With HSE06+SOC, we obtain for Ca$_2$Sb in I4/mmm, No. 139 a undoped Seebeck coefficient (a, 300 K) of -289 μV/K, a undoped Seebeck coefficient (a, 600 K) of -239 μV/K, a undoped Seebeck coefficient (a, 900 K) of -209 μV/K, a undoped Seebeck coefficient (c, 300 K) of 346 μV/K, a undoped Seebeck coefficient (c, 600 K) of 230 μV/K and a undoped Seebeck coefficient (c, 900 K) of 93 μV/K.